Calculated properties

Formula, Case, Theory, Remark, Result
α-cristobalite SiO2(101) with a surface chlorine density of 4.9 nm⁻², "etch step (*O)3SiCl + Cl2(g) → (*O)2SiCl2 + *OCl (Cl2 breaking the Si-O back bond), A_cell = 1.63 nm²", r²SCAN+rVV10, not checked against measurements, "adsorption energy before reaction (negative if bound) -0.27 eV; reaction energy (from the separated reactants to the product) 2.08 eV; reaction energy (from the separated reactants to the product, at the best site found) 1.96 eV"
Si(100)-2×1 slab with the dangling bond of every dimer atom saturated by one H, "reaction Si-H* + LaCp3 → Si-La(C5H5)2* + CpH (ligand exchange on a hydrogen-ended surface), A_cell = 1.18 nm²", HSE06-D3(BJ)//r²SCAN+rVV10, not checked against measurements, "adsorption energy before reaction (negative if bound) -0.94 eV; reaction energy (from the separated reactants to the separated products) 0.75 eV; reaction energy (from the separated reactants to the separated products, at the best site found) 0.45 eV; reaction energy (from the separated reactants to the adsorbed products, before desorption) 0.08 eV; desorption energy of the gaseous product 0.67 eV"
fluorinated α-Al2O3 (0001) surface with an F coverage of 15.3 nm⁻², "ligand transfer F* + AlCl2(CH3) → Cl* + AlFCl(CH3), which hands Cl to a top Al atom (originally bonded to 3 O and 3 F), 1.37 nm² slab cell", r²SCAN+rVV10, not checked against measurements, "adsorption energy before reaction (negative if bound) -0.40 eV; reaction energy (from the separated reactants to the separated products, in the surface's lowest form found) 0.91 eV"
"β-Si3N4(0001) (NH2: 6.0 nm⁻², NH: 6.0 nm⁻²)", "etch step (*N)2(*NH)Si(CH3) + H2O(g) → (*N)2(*NH)Si(OH) + CH4(g) (H2O replacing CH3), A_cell = 1.50 nm²", RPBE//r²SCAN+rVV10, not checked against measurements, "adsorption energy before reaction (negative if bound) -0.07 eV; reaction energy (from the separated reactants to the separated products) -1.55 eV; reaction energy (from the separated reactants to the adsorbed products, before desorption) -1.46 eV; desorption energy of the gaseous product -0.10 eV"